Computed values

When the (312) surface of BeZn2Si3As6 (Fdd2) is calculated with r²SCAN, the γ_surf is 0.87 J m-2. When the AlZn2 (109) surface (I4/mmm, no. 139) (slab: large) is calculated with the study of adsorption in BEEF-vdW (on RPBE's structures), the standard deviation of the chlorine adsorption energy over the BEEF-vdW ensemble is 0.18 eV. We ran r2SCAN+rVV10 on Nb2CSe2 (P-3m1) and found that its volume is 17.4 Å^3/atom. We ran r2SCAN+rVV10 on SnFe8Se18 (P2_1, no. 4) and found that its calculated Eg is 0.37 eV. We ran PBEsol on the Ga2Ti5 (001) surface (Imma, no. 74) and found that its γ_surf is 2.07 J m-2. We ran r²SCAN on Tl2Pt3 (P6_3/mmc, no. 194) and found that its magnetic moment per atom is 0.00 μB/atom. We ran r2SCAN+rVV10 on Al3Ga2Ru4Na (P4/mmm, no. 123) and found that its volume is 14.6 Å^3/atom. When LuScC (R3m) is calculated with r2SCAN+D4, the shear modulus μ is 46 GPa and the tensile modulus is 117 GPa. We ran r²SCAN on the Ta2C (121) surface (Pbcn, no. 60) and found that its work function is 4.54 eV. When N on O's site in Tl8Ge5O14 (R-3c) is calculated with the study of a defect (r2SCAN, against HSE06's band edges, with one trapped carrier's self-interaction removed), the formation energy of the defect with the Fermi level at mid-gap, under growth conditions that favour it is 2.05 eV. When the (001) surface of Ni6Ag3Cd2In13 (Amm2) is calculated with the study of adsorption in BEEF-vdW (on RPBE's structures), the standard deviation of the carbon adsorption energy over the BEEF-vdW ensemble is 0.26 eV, the BEEF-vdW ensemble standard deviation of the CH3 adsorption energy is 0.09 eV and the BEEF-vdW error estimate for the adsorption energy of C relative to that of CH3 is 0.23 eV. When Cu31YCa16O64 (P-1, no. 2) is calculated with Slack's formula on r2SCAN+U's elastic constants, the κL (Slack, 300 K) is 1.3 W m-1 K-1. We ran HSE06 on Ag16Be8Ge7RuO32 (I-4, no. 82) and found that its volumetric mass density is 6.35 g/cc and its decomposition energy (negative if stable) is 59 meV per atom. When Au2LuCsSb2 (P-3m1, no. 164) is calculated with r²SCAN, the bulk modulus is 44 GPa. When EuZn7Ni8C32N32 (I222, no. 23) is calculated with r²SCAN, the volume is 17.1 Å^3/atom. When BiAg2BrClF3 (P-1, no. 2) is calculated with an optimally tuned hybrid with spin-orbit coupling, the calculated Eg is 4.80 eV. We ran r²SCAN on Sn3O4 (P4_2/mbc, no. 135) and found that its bulk modulus is 65 GPa. When Ba3P2O8 (R-3m, no. 166) is calculated with r²SCAN, the magnetic moment per atom is 0.00 μB/atom. When Al2MgGeN4 (I-42m, no. 121) is calculated with r²SCAN, the bulk modulus is 189 GPa. When LiLaMo6Se6S2 (P1) is calculated with QSGW with the vertex, the quasiparticle band gap from QSGW including vertex corrections is 1.34 eV and the vertex-corrected QSGW direct band gap is 1.56 eV. When ordered Mg0.5Zn0.5GaAlTeSe3 (C2, no. 5) is calculated with r2SCAN+rVV10, the volume is 26.0 Å^3/atom. We ran r2SCAN+rVV10 on KNbW6S14 (P-6) and found that its enthalpy of formation is -1.02 eV atom⁻¹. When wurtz-stannite CdLi2GeO4 is calculated with r²SCAN, the volumetric mass density is 4.69 g/cc, the decomposition energy (negative if stable) is -17 meV per atom and the cohesive energy (E_coh) is 4.35 eV atom⁻¹. We ran r²SCAN on Li5Ta6Se12 (P31m) and found that its magnetic moment per atom is 0.00 μB/atom.